Task: estimate the r²SCAN-D4//ωB97X-D3(BJ) result for the oxidative addition reaction Pt(CH3)2(CO)2 + HCl → PtH(CH3)2Cl(CO)2 in the gas phase (remark: the same calculation in ωB97M-V missed its lab check on activation energies).
Answer: enthalpy barrier at 298 K with respect to the free reactants on the singlet potential energy surface 139.0 kJ mol⁻¹

Q: What does ωB97M(2)//PBE0-D3(BJ) give for the gas-phase reaction Li(Me-amd) + H2O → Li(OH) + HMe-amd (Me-amd: N,N'-dimethylacetamidinato) (remark: not checked against measurements; the saddle lies below the separated products; the reactants first form a complex; the barrier from the reactants' complex may be much higher)?
A: The ΔH^‡ at 298 K for one step, referenced to isolated reactants is -65.4 kJ mol⁻¹.

Q: What does r²SCAN-D4//PBE0-D3(BJ) give for the gas-phase reaction Al(CH3CH(CH2)CH3)2(Me-amd) → Al(CH3CH(CH2)CH3)(Me-amd)(CH3) + CH3CHCH2 (Me-amd: N,N'-dimethylacetamidinate) (remark: the same calculation in ωB97M-V missed its lab check on main-group barriers)?
A: The enthalpy of activation at 298 K for a single step is 199.3 kJ mol⁻¹.

Q: What does ωB97M-V//ωB97X-D3(BJ) give for the vapor-phase ligand metathesis of SiH2Cl2 with AlCl3 giving SiHCl3 and AlHCl2 (remark: not checked against measurements)?
A: The enthalpy barrier at 298 K with respect to the free reactants on the singlet potential energy surface is 63.7 kJ mol⁻¹.

Task: estimate the r²SCAN-D4//ωB97X-D3(BJ) result for the gas-phase silylation Al(CH3)3 + Si2H6 → Al(SiH3)(CH3)2 + SiH3CH3 (remark: not checked against measurements).
Answer: enthalpy barrier at 298 K with respect to the free reactants on the singlet potential energy surface 109.5 kJ mol⁻¹

Q: What does r²SCAN-D4//PBE0-D3(BJ) give for the gas-phase reaction Sn(OEt)4 + HF → SnF(OEt)3 + EtOH (remark: not checked against measurements; the saddle lies below the separated products; the reactants first form a complex; the barrier from the reactants' complex may be much higher)?
A: The ΔH^‡ at 298 K for one step, referenced to isolated reactants is -48.4 kJ mol⁻¹.

Task: estimate the PBE0-D3(BJ) result for the gas-phase reaction Ti(OiPr)4 + H2 → TiH(OiPr)3 + iPrOH (remark: not checked against measurements; the saddle lies below the separated products).
Answer: ΔH^‡ at 298 K for one step, referenced to isolated reactants 134.3 kJ mol⁻¹ and Eyring activation entropy of one step at 298 K and 1 bar, with separated reactants as reference -116 J/(mol K)

Task: estimate the PBE0-D3(BJ)//ωB97X-D3(BJ) result for the gas-phase oxidative addition CuCp + Si2H6 → Cu(SiH3)2Cp (remark: the same calculation in ωB97M-V missed its lab check on activation energies).
Answer: enthalpy barrier at 298 K with respect to the free reactants on the singlet potential energy surface -99.0 kJ mol⁻¹

Task: estimate the ωB97M-V//PBE0-D3(BJ) result for the gas-phase reaction Te(OiPr)2 + H2O → Te(OH)(OiPr) + iPrOH (remark: not checked against measurements; the barrier from the reactants' complex may be much higher).
Answer: ΔH^‡ at 298 K for one step, referenced to isolated reactants 59.2 kJ mol⁻¹, one-step free-energy barrier at T = 298 K and p = 1 bar, measured from the isolated reactants 106 kJ mol⁻¹, one-step free-energy barrier at T = 500 K and p = 1 bar, measured from the isolated reactants 138 kJ mol⁻¹ and one-step free-energy barrier at T = 700 K and p = 1 bar, measured from the isolated reactants 170 kJ mol⁻¹

Task: estimate the r²SCAN-D4//PBE0-D3(BJ) result for the gas-phase reaction TiCp(NMe2)3 + H2 → TiCpH(NMe2)2 + HNMe2 (remark: not checked against measurements).
Answer: ΔH^‡ at 298 K for one step, referenced to isolated reactants 110.9 kJ mol⁻¹

Task: estimate the ωB97M-V//PBE0-D3(BJ) result for the gas-phase reaction CoI2 + H2 → CoHI + HI (remark: not checked against measurements; the saddle lies below the separated products; spin-orbit coupling is treated only roughly; oxidative addition wasn't searched).
Answer: ΔH^‡ at 298 K for one step, referenced to isolated reactants 136.1 kJ mol⁻¹, one-step free-energy barrier at T = 298 K and p = 1 bar, measured from the isolated reactants 159 kJ mol⁻¹, one-step free-energy barrier at T = 500 K and p = 1 bar, measured from the isolated reactants 175 kJ mol⁻¹ and one-step free-energy barrier at T = 700 K and p = 1 bar, measured from the isolated reactants 192 kJ mol⁻¹

Task: estimate the r²SCAN-D4//PBE0-D3(BJ) result for the gas-phase reaction SbH2(NiPr2) → SbH + HNiPr2 (remark: not checked against measurements; the products need a change of spin).
Answer: ΔH‡ (298 K), one step 146.3 kJ mol⁻¹